When Mn<sub>2</sub>FeO<sub>6</sub> (Cmce) is calculated with LDA (remark: not the ground state), the net magnetization is 0.89 Bohr magnetons per atom.